Crystal  System  Method  Remark  Result
reaction AlH3(N(CH3)3)* → AlH3* + N(CH3)3* on Al-terminated RuAl(100) precovered with 2.5 acac per nm²  1.61 nm² cell, acac: acetylacetonate  RPBE//rev-vdW-DF2  the barrier may be too high, as the path starts above the reactants' lowest state; the reactant is unbound in this method, so this means little  forward barrier E$_a$,fwd, referenced to the adsorbed reactant 0.50 eV
reaction Ni(CH3NC(CH3)NCH2)(Me-amd)* → Ni(Me-amd)* + CH3NC(CH3)NCH2* on Al-terminated Ni2Al3(10-11)  Me-amd: N,N'-dimethylacetamidinate  rev-vdW-DF2  this method missed its lab check  forward barrier E$_a$,fwd, referenced to the adsorbed reactant 0.86 eV
surface reaction N$_2$O_ads → N$_2$_ads + O_ads on Ir(111) with 7.8 × 10¹⁴ cm⁻² of preadsorbed CO  A = 1.03 nm²  r2SCAN+rVV10//rev-vdW-DF2  the same calculation in rev-vdW-DF2 missed its lab check on clean surfaces' barriers; the layer rearranges into a higher form than its reference, and a lower one may exist  forward barrier E$_a$,fwd, referenced to the adsorbed reactant 0.04 eV
dissociation of adsorbed NiCl$_2$ into adsorbed NiCl and adsorbed Cl on Ni-terminated δ-Ni$_2$Si(100), axes ordered b < a < c, at a N(CH$_3$)$_2$ precoverage of 3.8 nm⁻²  A = 1.05 nm²  optB88-vdW//rev-vdW-DF2  the same calculation in rev-vdW-DF2 missed its lab check on clean surfaces' barriers; the surface itself rearranges; the layer rearranges into a higher form than its reference, and a lower one may exist  forward barrier E$_a$,fwd, referenced to the adsorbed reactant 0.08 eV; apparent activation energy relative to the gas-phase reactant -3.19 eV; ΔΔE_TS (covered − clean, each vs. gas phase) 0.35 eV
reaction W(CH3)6* → W(CH3)5* + CH3* on Si-terminated tetragonal WSi2(112) precovered with 4.8 CH3 per nm²  A = 1.24 nm²  r2SCAN+rVV10//rev-vdW-DF2  the same calculation in rev-vdW-DF2 missed its lab check on clean surfaces' barriers; the layer rearranges into a higher form than its reference, and a lower one may exist  forward barrier E$_a$,fwd, referenced to the adsorbed reactant 1.23 eV; apparent activation energy relative to the gas-phase reactant 0.85 eV; ΔΔE_TS (covered − clean, each vs. gas phase) 1.40 eV
reaction SiH$_3$N(CH$_3$)$_2$* → N(CH$_3$)$_2$* + SiH$_3$* on Co/Si-terminated CoSi(100) precovered with 0.6 iPr-dad per nm²  1.56 nm² cell, iPr-dad: 1,4-diisopropyl-1,4-diazabutadiene  RPBE//rev-vdW-DF2  it may split as it lands; only an estimate, as no saddle converged  forward barrier E$_a$,fwd, referenced to the adsorbed reactant 0.66 eV
the reaction cyclo[CH2CH2CH2CH2CH2CH2CH2CH]* → cyclo[CH2CH2CH2CH2CH2CH2CHCH]* + H* on Al/Cu-terminated θ-CuAl2(101)  -  optB88-vdW//rev-vdW-DF2  the same calculation in rev-vdW-DF2 missed its lab check  forward barrier E$_a$,fwd, referenced to the adsorbed reactant 1.19 eV
H transfer from adsorbed CH$_3$CHCH$_2$N(CH$_3$)CH$_3$ to the Ni/Si-terminated NiSi(010) surface (unit cell with b < a < c) to give CH$_3$CHCHN(CH$_3$)CH$_3$* and H*  -  rev-vdW-DF2  this method missed its lab check; a much lower path may exist  forward barrier E$_a$,fwd, referenced to the adsorbed reactant 1.24 eV
the reaction CH3CH2OH* → CH3CH2O* + H* on Rh(111) precovered with 3.0 CH2CHCH2 per nm²  1.01 nm² cell  rev-vdW-DF2  this method missed its lab check on clean surfaces' barriers  forward barrier E$_a$,fwd, referenced to the adsorbed reactant 0.66 eV; activation barrier for the back reaction starting from separately adsorbed products 0.84 eV
the reaction SiH2Cl2* → SiHCl2* + H* on Si-terminated TaSi2(10-12) precovered with 15.7 F per nm²  1.53 nm² cell  optB88-vdW//rev-vdW-DF2  the same calculation in rev-vdW-DF2 missed its lab check on clean surfaces' barriers; the surface itself rearranges; the layer rearranges into a lower form than its reference; it may split as it lands; the layer has a lower arrangement that the search missed; counts from the reactant's rearranged layer; the search may have missed a lower arrangement of the layer; may include a further rebuilding of the surface  forward barrier E$_a$,fwd, referenced to the adsorbed reactant 1.78 eV
loss of one H atom from adsorbed CH2C(O)CHCHCHC to the Pt(111) surface, leaving CH2C(O)CCHCHC* and H*  -  optB88-vdW//rev-vdW-DF2  the same calculation in rev-vdW-DF2 missed its lab check  forward barrier E$_a$,fwd, referenced to the adsorbed reactant 0.70 eV
reaction CH$_2$CH* → CH$_2$C* + H* on Al-terminated D023-ZrAl$_3$(110)  -  optB88-vdW//rev-vdW-DF2  the same calculation in rev-vdW-DF2 missed its lab check  forward barrier E$_a$,fwd, referenced to the adsorbed reactant 0.84 eV
the reaction MoO2Cl2* → MoOCl2* + O* on Mo(321) precovered with 7.2 CO per nm²  1.11 nm² cell  rev-vdW-DF2  this method missed its lab check on clean surfaces' barriers; the layer rearranges into a higher form than its reference, and a lower one may exist; it may split as it lands  forward barrier E$_a$,fwd, referenced to the adsorbed reactant 0.47 eV
the reaction CH3CH2I* → C2H5* + I* on Ru(0001) precovered with 0.6 cymene per nm²  1.59 nm² cell, cymene: p-cymene  r2SCAN+rVV10//rev-vdW-DF2  the same calculation in rev-vdW-DF2 missed its lab check on clean surfaces' barriers  forward barrier E$_a$,fwd, referenced to the adsorbed reactant 0.41 eV; activation barrier for the back reaction starting from separately adsorbed products 2.14 eV
SiH$_3$CH$_3$* → CH$_3$* + SiH$_3$* on C54-TiSi$_2$(111) (Si-terminated) with 17.6 Ti/nm² preadsorbed  A = 1.36 nm²  RPBE//rev-vdW-DF2  the program warned about an electronic state; an adsorbed state may be short-lived; it may split as it lands; the barrier may be far too high, as the path may not begin at the reactant's lowest pose; the path may rise further; only an estimate, as no saddle converged; further bonds break past the saddle  forward barrier E$_a$,fwd, referenced to the adsorbed reactant 1.45 eV
the reaction NiCl2* → NiCl* + Cl* on Al/Ni-terminated NiAl(110) precovered with 12.8 H per nm²  0.94 nm² cell  optB88-vdW//rev-vdW-DF2  the same calculation in rev-vdW-DF2 missed its lab check on clean surfaces' barriers; the layer rearranges into a higher form than its reference, and a lower one may exist; the barrier may be too high, as the path starts above the reactants' lowest state; the saddle has no imaginary mode on a rigid slab  forward barrier E$_a$,fwd, referenced to the adsorbed reactant 0.46 eV
reaction Zr(cyclo[CCHCHCHCH])(CH3)2(Cp)* → Zr(CH3)2(Cp)* + cyclo[CCHCHCHCH]* on Si-terminated ZrSi2(021) (axes c < a < b)  -  RPBE//rev-vdW-DF2  the path may rise further; only an estimate, as no saddle converged  forward barrier E$_a$,fwd, referenced to the adsorbed reactant 1.29 eV
CHNHC(ads) → CHNC(ads) + H(ads) on CoSi$_2$(110) with mixed Co/Si termination  -  RPBE//rev-vdW-DF2  -  forward barrier E$_a$,fwd, referenced to the adsorbed reactant 0.68 eV
reaction Mo((CH3)3CN)2(N(CH3)2)2* → Mo((CH3)3CN)(N(CH3)2)2* + (CH3)3CN* on Si-terminated tetragonal MoSi2(112) precovered with 4.8 Cl per nm²  A = 1.65 nm²  RPBE//rev-vdW-DF2  the surface itself rearranges; the layer rearranges into a higher form than its reference, and a lower one may exist; only an estimate, as no saddle converged; the reactant is unbound in this method, so this means little  forward barrier E$_a$,fwd, referenced to the adsorbed reactant 3.36 eV
the reaction SiH3N(C(CH3)(NCH(CH3)2))(CH(CH3)2)* → SiH2N(C(CH3)(NCH(CH3)2))(CH(CH3)2)* + H* on Co(0001)  -  rev-vdW-DF2  this method missed its lab check; a lower, chelated state may have been missed; the path may rise further; it probably has a faster way to split; only an estimate, as no saddle converged; further bonds break past the saddle  forward barrier E$_a$,fwd, referenced to the adsorbed reactant 0.13 eV
H transfer to the surface (SiH$_2$I$_2$* → SiHI$_2$* + H*) on the Si-terminated Mo$_3$Si(110) slab with a preadsorbed O layer of 17.0 atoms nm⁻²  A = 1.35 nm²  optB88-vdW//rev-vdW-DF2  the same calculation in rev-vdW-DF2 missed its lab check on clean surfaces' barriers; the surface itself rearranges; the layer rearranges into a lower form than its reference; it may split as it lands; the layer has a lower arrangement that the search missed; the barrier may be too high, as the path starts above the reactants' lowest state; the saddle has no imaginary mode on a rigid slab; counts from the reactant's rearranged layer; the top may be too high, as its layer is in a higher form than the reactant's; the search may have missed a lower arrangement of the layer; may include a further rebuilding of the surface; the saddle is mainly another motion than the bond's breaking  forward barrier E$_a$,fwd, referenced to the adsorbed reactant 1.30 eV
reaction Co(CO)$_4$* → Co(CO)$_3$* + CO* on Al/Co-terminated CoAl(110) precovered with 3.3 C$_2$H$_5$ per nm²  A = 0.91 nm²  optB88-vdW//rev-vdW-DF2  the same calculation in rev-vdW-DF2 missed its lab check on clean surfaces' barriers; it may split as it lands; the barrier may be too high, as the path starts above the reactants' lowest state  forward barrier E$_a$,fwd, referenced to the adsorbed reactant 0.83 eV
the reaction SiCl2N(CH3)2* → SiClN(CH3)2* + Cl* on Si-terminated HfSi(210) (axes b < c < a)  -  optB88-vdW//rev-vdW-DF2  the same calculation in rev-vdW-DF2 missed its lab check  forward barrier E$_a$,fwd, referenced to the adsorbed reactant 0.00 eV
the reaction CH3Cl* → CH3* + Cl* on Hf/N-terminated HfN(100)  -  RPBE//rev-vdW-DF2  -  forward barrier E$_a$,fwd, referenced to the adsorbed reactant 0.11 eV; apparent activation energy relative to the gas-phase reactant 0.12 eV
breakdown of W(CH3)Br4 already adsorbed on tungsten (110) into WBr4* and CH3*  -  optB88-vdW//rev-vdW-DF2  the same calculation in rev-vdW-DF2 missed its lab check; the saddle has no imaginary mode on a rigid slab; further bonds break past the saddle  forward barrier E$_a$,fwd, referenced to the adsorbed reactant 0.03 eV
reaction Sc(acac)3* → Sc(acac)2* + acac* on Al/Sc-terminated Al3Sc(111) precovered with 15.3 Al per nm²  2.03 nm² cell, acac: acetylacetonate  r2SCAN+rVV10//rev-vdW-DF2  the same calculation in rev-vdW-DF2 missed its lab check on clean surfaces' barriers; the surface itself rearranges; an adsorbed state may be short-lived; the barrier may be far too high, as the path may not begin at the reactant's lowest pose; DFT didn't follow the whole path  forward barrier E$_a$,fwd, referenced to the adsorbed reactant 0.64 eV
CH$_3$NH$_2$_ads → CH$_2$NH$_2$_ads + H_ads on silicon-terminated Mo$_5$Si$_3$(110)  -  optB88-vdW//rev-vdW-DF2  the same calculation in rev-vdW-DF2 missed its lab check  forward barrier E$_a$,fwd, referenced to the adsorbed reactant 1.00 eV; apparent activation energy relative to the gas-phase reactant -0.11 eV
Ti(CH$_3$)Cl$_3$(ads) → Ti(CH$_2$)Cl$_3$(ads) + H(ads) on Ti$_5$Si$_3$(0001) with mixed Si/Ti termination  -  rev-vdW-DF2  this method missed its lab check; the program warned about an electronic state; it probably has a faster way to split  forward barrier E$_a$,fwd, referenced to the adsorbed reactant 0.40 eV; apparent activation energy relative to the gas-phase reactant -2.47 eV
reaction Pt(CH3)3(Cp)* → Pt(CH3)2(Cp)* + CH3* on Si-terminated PtSi(011) (axes b < a < c) precovered with 3.8 N(CH3)2 per nm²  A = 1.58 nm²  optB88-vdW//rev-vdW-DF2  the same calculation in rev-vdW-DF2 missed its lab check on clean surfaces' barriers  forward barrier E$_a$,fwd, referenced to the adsorbed reactant 0.93 eV; apparent activation energy relative to the gas-phase reactant 0.22 eV
reaction SiH3CH3* → CH3* + SiH3* on Si-terminated IrSi(011) (axes b < a < c) precovered with 2.5 CH2CHCH2 per nm²  A = 1.57 nm²  rev-vdW-DF2  this method missed its lab check on clean surfaces' barriers  forward barrier E$_a$,fwd, referenced to the adsorbed reactant 1.97 eV; apparent activation energy relative to the gas-phase reactant 1.67 eV; ΔΔE_TS (covered − clean, each vs. gas phase) 0.54 eV